DFT results

Crystal; System; Functional; Remark; Minimum S-W distance between adsorbate S and surface W [angstrom]
EtSH adsorbed on bare W(110); coverage 0.88 per nm², intact; rev-vdW-DF2; at best metastable, as a reacted form is lower in r2SCAN+rVV10; 2.44